First-principles data

With r2SCAN on HSE06 geometries, we obtain for an As_Si-Cᵢ pair in diamond cubic silicon (charge 0, spin 1/2, about Cs symmetry, nucleus: Si with 3 Si at 2.31 to 2.37 Å and 1 As at 2.34 Å, 3.36 Å from the atom with the most spin, mean of 2 alike) (remark: sensitive to the k-mesh) a net unpaired spin inside the atomic Voronoi polyhedron of 0.040 electrons.